DFT results

tetragonal O4 Se1 Zn1 [I-4, tetragonal]
functional: r²SCAN+rVV10
magnetic moment per atom: 0.00 μ_B/atom

tetragonal Ac4 Bi2 O3 [P4<sub>2</sub>/nnm, tetragonal]
functional: r²SCAN+rVV10
remark: the magnetic order is undecided
magnetic moment per atom: 0.07 μ_B/atom

cubic Ir3 Rh1 Ti2 Zn2 [Pn-3m, cubic]
functional: r²SCAN
magnetic moment per atom: 0.00 μ_B/atom

Mn2Si [P63/mmc]
functional: r²SCAN
magnetic moment per atom: 2.01 μ_B/atom

cubic Ba2 Ge1 Hg1 [Fm-3m, cubic]
functional: r²SCAN
magnetic moment per atom: 0.00 μ_B/atom

MgTe [F-43m]
functional: r²SCAN
magnetic moment per atom: 0.00 μ_B/atom

Ni2IrSn4 [R-3m]
functional: r²SCAN
magnetic moment per atom: 0.00 μ_B/atom

Sr2Pt2Au [Cmce]
functional: r²SCAN
magnetic moment per atom: 0.00 μ_B/atom

trigonal In7 N1 Nb2 [P-3m1, trigonal]
functional: r²SCAN
magnetic moment per atom: 0.00 μ_B/atom

trigonal In3 O2 [P-3m1, trigonal]
functional: r²SCAN
magnetic moment per atom: 0.00 μ_B/atom

trigonal As2 Bi3 Sb1 [P3m1, trigonal]
functional: r²SCAN
magnetic moment per atom: 0.00 μ_B/atom

orthorhombic O4 Sc1 W1 [Cmmm, orthorhombic]
functional: r²SCAN+U
magnetic moment per atom: 0.00 μ_B/atom

Ba2OSe [Pmmn]
functional: r²SCAN+rVV10
magnetic moment per atom: 0.00 μ_B/atom

SrCrO2 [P4/mmm]
functional: r²SCAN+U
magnetic moment per atom: 0.00 μ_B/atom

trigonal As1 Ho3 S1 Se1 [P3m1, trigonal]
functional: r²SCAN+rVV10
remark: 4f moments left out
magnetic moment per atom: 0.00 μ_B/atom

Ra3Sc2IrO9 [P-3m1]
functional: r²SCAN
remark: the magnetic order is undecided
magnetic moment per atom: 0.00 μ_B/atom

cubic C3 Ti1 W3 [Pm-3m, cubic]
functional: r²SCAN
magnetic moment per atom: 0.00 μ_B/atom

tetragonal Cu3 Sc1 Ti1 [I4mm, tetragonal]
functional: r²SCAN
magnetic moment per atom: 0.21 μ_B/atom

orthorhombic Fe1 Ga1 O4 Zn1 [Imma, orthorhombic]
functional: r²SCAN+U
magnetic moment per atom: 0.00 μ_B/atom

hexagonal Al1 O3 Sc4 [P6<sub>3</sub>/mmc, hexagonal]
functional: r²SCAN
magnetic moment per atom: 0.00 μ_B/atom

orthorhombic B2 La1 Rh1 Ru2 [Cccm, orthorhombic]
functional: r²SCAN
magnetic moment per atom: 0.00 μ_B/atom

Mn5Fe4As2Se5 [C2/m]
functional: r²SCAN
remark: the magnetic order is undecided
magnetic moment per atom: 0.00 μ_B/atom

orthorhombic Cs2 O3 Sn1 [Cmcm, orthorhombic]
functional: r²SCAN
magnetic moment per atom: 0.00 μ_B/atom

Cu24MgAl7S32 [Cm]
functional: r²SCAN
magnetic moment per atom: 0.00 μ_B/atom